amorphous SiOCN with 11 at.% H (Si₄₀O₄₀N₁₈C₁₀H₁₄ model), one Cl2 molecule, at one cell's bottleneck, in a ring of 11 Si, 1 C, 3 N and 7 O atoms, centred 2.12 Å from the nearest atom of the undisturbed glass, closest contact Cl to H 2.46 Å, at the transition state by r2SCAN+rVV10 (remark: the glass is a bond-switching model; for the intact gas, which may also react with the glass) → net charge of the molecule from Bader analysis 0.01 e, molecular bond length d 1.979 angstrom, max. atomic displ. (host atoms) 0.32 angstrom, energy cost of deforming the glass 0.19 eV
phosphosilicate glass with one P to eight Si (modelled as Si32P4O74), one NH3 molecule, at one cell's lowest site, centred 2.26 Å from the nearest atom of the undisturbed glass, closest contact N to Si 2.00 Å, at rest by r2SCAN+rVV10 (remark: the glass is a bond-switching model) → net charge of the molecule from Bader analysis 0.07 e, maximum intramolecular bond length d_max 1.023 angstrom, max. atomic displ. (host atoms) 0.39 angstrom, energy cost of deforming the glass 1.19 eV
amorphous organosilicate dielectric (SiCOH) with a CH₂ bridge fraction of 0.25 (model composition Si₃₂C₁₆O₄₈H₃₂), one CO2 molecule, at one cell's lowest site, centred 2.94 Å from the nearest atom of the undisturbed glass, closest contact O to H 2.75 Å, at rest by r2SCAN+rVV10 (remark: the glass is a bond-switching model) → net charge of the molecule from Bader analysis -0.01 e, maximum intramolecular bond length d_max 1.170 angstrom, max. atomic displ. (host atoms) 0.05 angstrom, energy cost of deforming the glass 0.01 eV
amorphous SiOₓ with x = 1.75 (modelled as Si40O70), one H2O molecule, at one cell's bottleneck, in a ring of 8 Si and 7 O atoms, centred 2.43 Å from the nearest atom of the undisturbed glass, closest contact H to O 1.85 Å, at the transition state by r2SCAN+rVV10 (remark: the glass is a bond-switching model) → net charge of the molecule from Bader analysis -0.01 e, maximum intramolecular bond length d_max 0.968 angstrom, max. atomic displ. (host atoms) 0.28 angstrom, energy cost of deforming the glass 0.18 eV
amorphous Si:H at 10 at.% H concentration (cell composition H₁₂Si₁₀₈), one NH3 molecule, at one cell's bottleneck, centred 1.01 Å from the nearest atom of the undisturbed glass, closest contact N to Si 1.89 Å, at the transition state by r2SCAN+rVV10 (remark: a learned potential made the glass; bonds of the glass change; for the intact gas, which may also react with the glass; the gas only turns or shifts at the saddle; the barrier is only a lower bound for its path; a lower path may be missing; the top is approximate, as no saddle converged) → net charge of the molecule from Bader analysis -0.11 e, maximum intramolecular bond length d_max 1.045 angstrom, max. atomic displ. (host atoms) 2.63 angstrom, energy cost of deforming the glass 5.65 eV, residual network strain energy once the penetrant is removed 0.65 eV
OSG network (SiCOH) of composition Si₃₀C₁₀O₅₅H₃₀ with a third as many CH3 groups as silicon atoms, one H2O molecule, at one cell's lowest site, centred 2.47 Å from the nearest atom of the undisturbed glass, closest contact H to O 1.90 Å, at rest by r2SCAN+rVV10 (remark: the glass is a bond-switching model) → net charge of the molecule from Bader analysis -0.02 e, maximum intramolecular bond length d_max 0.972 angstrom, max. atomic displ. (host atoms) 0.11 angstrom, energy cost of deforming the glass 0.04 eV
amorphous ZrO2, one H2 molecule, at one cell's bottleneck, in a ring of 4 Zr and 4 O atoms, centred 0.64 Å from the nearest atom of the undisturbed glass, closest contact H to O 1.90 Å, at the transition state by r2SCAN+rVV10 (remark: a learned potential made the glass; bonds of the glass change; for the intact gas, which may also react with the glass) → net charge of the molecule from Bader analysis -0.04 e, molecular bond length d 0.766 angstrom, max. atomic displ. (host atoms) 1.69 angstrom, energy cost of deforming the glass 1.29 eV
a-HfSiO₄, one H2O molecule, at one cell's lowest site, centred 2.01 Å from the nearest atom of the undisturbed glass, closest contact H to O 1.41 Å, at rest by r2SCAN+rVV10 (remark: a learned potential made the glass; bonds of the glass change; for the intact gas, which may also react with the glass) → net charge of the molecule from Bader analysis 0.00 e, maximum intramolecular bond length d_max 1.040 angstrom, max. atomic displ. (host atoms) 1.17 angstrom, energy cost of deforming the glass 0.79 eV
hydrogenated a-SiCN containing 21 atom % H (Si₄₆N₃₂C₂₆H₂₈ supercell), one NH3 molecule, at one cell's bottleneck, in a ring of 7 Si, 5 C and 2 N atoms, centred 1.05 Å from the nearest atom of the undisturbed glass, closest contact H to H 1.61 Å, at the transition state by r2SCAN+rVV10 (remark: the glass is a bond-switching model; for the intact gas, which may also react with the glass; one of the path's saddles is unconfirmed, so the barrier may be too low; a lower path may be missing) → net charge of the molecule from Bader analysis -0.05 e, maximum intramolecular bond length d_max 1.018 angstrom, max. atomic displ. (host atoms) 1.34 angstrom, energy cost of deforming the glass 1.34 eV
H-free a-SiO_xC_y with 9 at.% C (cell composition Si₄₂C₁₀O₆₄), one CO molecule, at one cell's bottleneck, in a ring of 7 Si and 7 O atoms, centred 2.31 Å from the nearest atom of the undisturbed glass, closest contact C to O 2.52 Å, at the transition state by r2SCAN+rVV10 (remark: the glass is a bond-switching model; for the intact gas, which may also react with the glass) → net charge of the molecule from Bader analysis -0.03 e, molecular bond length d 1.139 angstrom, max. atomic displ. (host atoms) 0.23 angstrom, energy cost of deforming the glass 0.22 eV
densified amorphous SiO2, one NH3 molecule, at one cell's lowest site, centred 2.37 Å from the nearest atom of the undisturbed glass, closest contact N to Si 2.05 Å, at rest by r2SCAN+rVV10 (remark: the glass is a bond-switching model) → net charge of the molecule from Bader analysis 0.05 e, maximum intramolecular bond length d_max 1.023 angstrom, max. atomic displ. (host atoms) 0.34 angstrom, energy cost of deforming the glass 1.10 eV
borophosphosilicate glass with three B and two P to 14 Si (modelled as Si28B6P4O75), one HF molecule, at one cell's bottleneck, in a ring of 5 Si, 1 B, 1 P and 7 O atoms, centred 2.23 Å from the nearest atom of the undisturbed glass, closest contact H to O 1.66 Å, at the transition state by r2SCAN+rVV10 (remark: the glass is a bond-switching model; for the intact gas, which may also react with the glass) → net charge of the molecule from Bader analysis -0.04 e, molecular bond length d 0.953 angstrom, max. atomic displ. (host atoms) 0.41 angstrom, energy cost of deforming the glass 0.26 eV
hydrogenated amorphous silicon carbide (a-SiC:H, 42 at.% H, Si₄₀C₄₄H₆₀ cell), one CO molecule, at one cell's lowest site, centred 2.3 Å from the nearest atom of the undisturbed glass, closest contact C to H 2.46 Å, at rest by r2SCAN+rVV10 (remark: the glass is a bond-switching model; for the intact gas, which may also react with the glass) → net charge of the molecule from Bader analysis -0.06 e, molecular bond length d 1.140 angstrom, max. atomic displ. (host atoms) 0.29 angstrom, energy cost of deforming the glass 0.05 eV
a-Si₄O₅N₂, one CO2 molecule, at one cell's lowest site, centred 2.58 Å from the nearest atom of the undisturbed glass, closest contact C to O 2.68 Å, at rest by r2SCAN+rVV10 (remark: a learned potential made the glass; for the intact gas, which may also react with the glass) → net charge of the molecule from Bader analysis -0.03 e, maximum intramolecular bond length d_max 1.169 angstrom, max. atomic displ. (host atoms) 0.10 angstrom, energy cost of deforming the glass 0.04 eV
a-SiN:H ([H] = 20 at.%, cell composition Si₄₄N₆₂H₂₆), one NO molecule, at one cell's lowest site, centred 2.05 Å from the nearest atom of the undisturbed glass, closest contact N to H 2.15 Å, at rest by r2SCAN+rVV10 (remark: the glass is a bond-switching model; the search can miss sites where the gas takes an electron or reacts) → net charge of the molecule from Bader analysis -0.16 e, spin population on the molecule normalised to that of the free molecule 0.96, molecular bond length d 1.178 angstrom, max. atomic displ. (host atoms) 0.45 angstrom, energy cost of deforming the glass 0.11 eV
OSG (SiCOH) with one methyl group per Si atom (modeled as Si₂₂C₂₂O₃₃H₆₆), one CO2 molecule, at one cell's lowest site, centred 2.37 Å from the nearest atom of the undisturbed glass, closest contact O to H 2.54 Å, at rest by r2SCAN+rVV10 (remark: the glass is a bond-switching model) → net charge of the molecule from Bader analysis -0.04 e, maximum intramolecular bond length d_max 1.169 angstrom, max. atomic displ. (host atoms) 0.80 angstrom, energy cost of deforming the glass 0.08 eV
hydrogenated a-SiCN containing 39 atom % H (Si₃₆N₂₂C₂₈H₅₄ supercell), one CO2 molecule, at one cell's lowest site, centred 1.87 Å from the nearest atom of the undisturbed glass, closest contact O to H 2.57 Å, at rest by r2SCAN+rVV10 (remark: the glass is a bond-switching model; for the intact gas, which may also react with the glass) → net charge of the molecule from Bader analysis -0.03 e, maximum intramolecular bond length d_max 1.171 angstrom, max. atomic displ. (host atoms) 0.95 angstrom, energy cost of deforming the glass 0.09 eV
amorphous C₉₆H₅₄ (a-C:H, [H] = 36 at.%), one triplet O2 molecule, at one cell's bottleneck, centred 1.8 Å from the nearest atom of the undisturbed glass, closest contact O to H 1.86 Å, at the transition state by r2SCAN+rVV10 (remark: the glass is a bond-switching model; the search can miss sites where the gas takes an electron or reacts; another electronic state may be lower; a lower path may be missing) → net charge of the molecule from Bader analysis -0.18 e, spin population on the molecule normalised to that of the free molecule 0.90, molecular bond length d 1.242 angstrom, max. atomic displ. (host atoms) 0.28 angstrom, energy cost of deforming the glass 0.22 eV
amorphous Si2N2O, one N2 molecule, at one cell's lowest site, centred 2.48 Å from the nearest atom of the undisturbed glass, closest contact N to O 2.48 Å, at rest by r2SCAN+rVV10 (remark: a learned potential made the glass; for the intact gas, which may also react with the glass) → net charge of the molecule from Bader analysis -0.07 e, molecular bond length d 1.111 angstrom, max. atomic displ. (host atoms) 0.16 angstrom, energy cost of deforming the glass 0.16 eV
amorphous SiBCN with 8 at.% H (Si₂₈B₂₄N₅₄C₈H₁₀ model), one H2O molecule, at one cell's bottleneck, in a ring of 3 Si, 4 B, 1 C and 6 N atoms, centred 1.63 Å from the nearest atom of the undisturbed glass, closest contact H to N 1.64 Å, at the transition state by r2SCAN+rVV10 (remark: the glass is a bond-switching model; for the intact gas, which may also react with the glass) → net charge of the molecule from Bader analysis -0.07 e, maximum intramolecular bond length d_max 0.982 angstrom, max. atomic displ. (host atoms) 0.64 angstrom, energy cost of deforming the glass 0.51 eV
organosilicate glass (SiCOH) with CH3/Si = 2/3 (Si₂₇C₁₈O₄₅H₅₄ model), one CO molecule, at one cell's bottleneck, centred 1.86 Å from the nearest atom of the undisturbed glass, closest contact C to H 2.44 Å, at the transition state by r2SCAN+rVV10 (remark: the glass is a bond-switching model) → net charge of the molecule from Bader analysis -0.02 e, molecular bond length d 1.137 angstrom, max. atomic displ. (host atoms) 1.33 angstrom, energy cost of deforming the glass 0.21 eV
a-Si₃N₄, one N2 molecule, at one cell's lowest site, centred 2.61 Å from the nearest atom of the undisturbed glass, closest contact N to Si 2.21 Å, at rest by r2SCAN+rVV10 (remark: a learned potential made the glass; for the intact gas, which may also react with the glass) → net charge of the molecule from Bader analysis -0.17 e, molecular bond length d 1.117 angstrom, max. atomic displ. (host atoms) 0.09 angstrom, energy cost of deforming the glass 0.16 eV
F-doped silicon oxide (SiOF) with 7 at.% F (amorphous Si₃₆F₈O₆₈ model), one NH3 molecule, at one cell's lowest site, centred 2.16 Å from the nearest atom of the undisturbed glass, closest contact H to F 2.01 Å, at rest by r2SCAN+rVV10 (remark: the glass is a bond-switching model) → net charge of the molecule from Bader analysis 0.06 e, maximum intramolecular bond length d_max 1.023 angstrom, max. atomic displ. (host atoms) 0.34 angstrom, energy cost of deforming the glass 1.18 eV
amorphous Al2SiO5, one N2 molecule, at one cell's lowest site, centred 2.49 Å from the nearest atom of the undisturbed glass, closest contact N to O 2.60 Å, at rest by r2SCAN+rVV10 (remark: a learned potential made the glass; bonds of the glass change; counted from a lower form of the glass) → net charge of the molecule from Bader analysis -0.07 e, molecular bond length d 1.114 angstrom, max. atomic displ. (host atoms) 0.66 angstrom, energy cost of deforming the glass 0.24 eV
amorphous SiO_x (x = 1.5) in a supercell of composition Si₄₄O₆₆, one H2 molecule, at one cell's lowest site, centred 3.02 Å from the nearest atom of the undisturbed glass, closest contact H to O 2.67 Å, at rest by r2SCAN+rVV10 (remark: the glass is a bond-switching model) → net charge of the molecule from Bader analysis 0.00 e, molecular bond length d 0.747 angstrom, max. atomic displ. (host atoms) 0.02 angstrom, energy cost of deforming the glass 0.00 eV
a-Al₃O₃N, one H2O molecule, at one cell's lowest site, centred 1.88 Å from the nearest atom of the undisturbed glass, closest contact H to O 1.77 Å, at rest by r2SCAN+rVV10 (remark: a learned potential made the glass; bonds of the glass change; for the intact gas, which may also react with the glass) → net charge of the molecule from Bader analysis -0.08 e, maximum intramolecular bond length d_max 0.991 angstrom, max. atomic displ. (host atoms) 0.65 angstrom, energy cost of deforming the glass 0.92 eV